We ran PET-MAD-S 1.6 (machine-learned potential) on AlBN2 (space group P-4m2, no. 115) (remark: doubtful: the cell and its end members may not have kept one structure) and found that its alloy formation enthalpy from the F-43m parent compounds BN and AlN is 352.6 meV/atom.
When Zn4Te3O (space group P-43m, no. 215) is calculated with r2SCAN (remark: doubtful), the DOS within ~0.4 eV of E_F is 0.098 states/eV per atom.